Simulation summary

Q: What does r2SCAN+rVV10 give for SiMe3(NHSiMe3) adsorbed on bare cubic TaN(100), distorted (undissociated, 0.65 molecules/nm²) (remark: the thin slab distorts; the surface is metastable, as it has a lower form; at best metastable, as a reacted form is lower in r2SCAN+rVV10)?
A: The net Bader charge on the adsorbate is -0.05 e and the work function change on adsorption is -0.88 eV.

Task: estimate the rev-vdW-DF2 result for AlH(N(CH3)3) adsorbed on Rh(111).
Answer: net Bader charge on the adsorbate 1.62 e, work function change on adsorption (one adsorbate per 1.01 nm²) -2.38 eV and highest harmonic wavenumber of the adsorbate 3041 cm-1

Q: What does rev-vdW-DF2 give for Ir(cyclo[CCHCHCHCH])(CH2CHCHCH2) adsorbed on Ir(111)?
A: The net Bader charge on the adsorbate is -0.21 e, the work function change on adsorption (one adsorbate per 1.61 nm²) is -1.14 eV and the highest harmonic wavenumber of the adsorbate is 3099 cm-1.

Task: estimate the rev-vdW-DF2 result for Ir(CH<sub>2</sub>CHCH<sub>2</sub>)(CH<sub>2</sub>CHCH)/IrSi(011), Si-terminated, axes b < a < c.
Answer: net Bader charge on the adsorbate -1.45 e, work function change on adsorption (one adsorbate per 1.57 nm²) -0.45 eV and highest harmonic wavenumber of the adsorbate 3112 cm-1

Q: What does r2SCAN+rVV10 give for InMe3 adsorbed on bare monoclinic HfO2(001) (undissociated, 0.95 molecules/nm²) (remark: the surface is metastable, as it has a lower form)?
A: The net Bader charge on the adsorbate is 0.08 e and the vacuum level shift on adsorption is -0.66 eV.

Q: What does r2SCAN+rVV10 give for HfCl<sub>4</sub> adsorbed at the bare (100) facet of ZrN (undissociated, 0.73 molecules/nm²)?
A: The net Bader charge on the adsorbate is -0.89 e and the work function change on adsorption is 0.86 eV.

Task: estimate the r2SCAN+rVV10 result for HCOOH/β-Si<sub>3</sub>N<sub>4</sub>(0001) with 6.0 F nm⁻² and 6.0 NH nm⁻² (undissociated, 0.67 molecules/nm²).
Answer: net Bader charge on the adsorbate 0.02 e and vacuum level shift on adsorption -0.27 eV

Task: estimate the r2SCAN+rVV10 result for Ta(NMe2)5 adsorbed on Si(100)-(2×1), with one NH2 and one H on each dimer, and every NH2 on the same side of the row (coverage 0.85 per nm², intact).
Answer: net Bader charge on the adsorbate -0.01 e and vacuum level shift on adsorption -0.17 eV

Task: estimate the r2SCAN+rVV10 result for NH<sub>3</sub> on Ge(111) whose top Ge atoms each carry one Cl (undissociated, 0.80 molecules/nm²).
Answer: net Bader charge on the adsorbate 0.01 e and vacuum level shift on adsorption -0.03 eV

Task: estimate the rev-vdW-DF2 result for H-precovered Mo(110) (5.3 H per nm²) with adsorbed MoCl<sub>4</sub> (simulation cell of 1.12 nm² in the surface plane) (remark: it may split as it lands).
Answer: net Bader charge on the adsorbate -1.50 e, work function change on adsorption -0.13 eV and highest harmonic wavenumber of the adsorbate 295 cm-1

Q: What does rev-vdW-DF2 give for atomic H adsorbed on Ru(0001) precovered with 7.9 Cl per nm² (1.02 nm² cell)?
A: The net Bader charge on the adsorbate is -0.20 e, the work function change on adsorption is 0.11 eV and the highest harmonic wavenumber of the adsorbate is 1151 cm-1.

Q: What does r2SCAN+rVV10 give for atomic O adsorbed on bare Cu(110) (coverage 0.93 per nm²)?
A: The net Bader charge on the adsorbate is -1.10 e, the work function change on adsorption is 0.07 eV and the magnitude of the adsorbate's Hirshfeld spin moment is 0.00 μB.